First-principles data

- sublimation 1/2 Rh2(C11H19N2)4(s) → RhC22H38N4(g) (C11H19N2 has SMILES CC(C)(C)c1cc(C(C)(C)C)[n-]n1), C2/c molecular crystal with 2 formula units in the primitive unit cell: r2SCAN-D4//rev-vdW-DF2 (remark: the same calculation in rev-vdW-DF2 missed its lab check on differences between like compounds) magnitude of the static lattice energy (vibrations neglected) 313.6 kJ/mol, sublimation enthalpy ΔH_sub at 298 K 308.1 kJ/mol
- solid Hf(C17H33N2Si2)(Me) (C17H33N2Si2 has SMILES CC(C)(C)[N-][Si](C)(C)c1cc[c-]([Si](C)(C)[N-]C(C)(C)C)c1), hypothetical molecular crystal isostructural with its zirconium counterpart, space group P21/c, 4 formula units per primitive cell: r2SCAN-D4//rev-vdW-DF2 (remark: the same calculation in rev-vdW-DF2 missed its lab check on differences between like compounds) magnitude of the static lattice energy (vibrations neglected) 105.8 kJ/mol, subl. enthalpy (298 K, ΔE_static − 2RT approximation) 100.9 kJ/mol, van der Waals (D4) contribution to the static-lattice sublimation energy 78.4 kJ/mol
- solid Pd(C10H5F7NO)2 (C10H5F7NO has SMILES [O-]C(=Cc1ccccn1)C(F)(F)C(F)(F)C(F)(F)F), P21/c molecular crystal with 2 formula units in the primitive unit cell: r2SCAN-D4//rev-vdW-DF2 (remark: the same calculation in rev-vdW-DF2 missed its lab check on differences between like compounds) magnitude of the static lattice energy (vibrations neglected) 157.7 kJ/mol, subl. enthalpy (298 K, ΔE_static − 2RT approximation) 152.8 kJ/mol, van der Waals (D4) contribution to the static-lattice sublimation energy 101.5 kJ/mol
- the sublimation In2(C7H17N2O)2(Me)4(s) → In2(C7H17N2O)2(Me)4(g) (C7H17N2O has SMILES CN(C)CC([O-])CN(C)C), molecular crystal, space group P-1, 1 formula unit per primitive cell, an ordered model of a disordered crystal: PBE0-D4//rev-vdW-DF2 (remark: the same calculation in rev-vdW-DF2 missed its lab check on differences between like compounds) magnitude of the static lattice energy (vibrations neglected) 117.1 kJ/mol, sublimation enthalpy ΔH_sub at 298 K 114.9 kJ/mol, van der Waals (D4) contribution to the static-lattice sublimation energy 138.9 kJ/mol